DFT results

compound; system; functional; remark; Fermi level above the 4H-SiC VBM at which charge states 0 and -1 have equal formation energy [eV]
C vacancy near the interface of SiO2 on the (0001) and (000-1) faces of 4H-SiC; 0.6 Å into 4H-SiC from interface 2 (C face, (000-1), 4H-SiC/SiO2), site bonded to 4 Si; DFT-r2SCAN; "one site in one model; the same calculation in HSE06 missed its lab check"; 2.47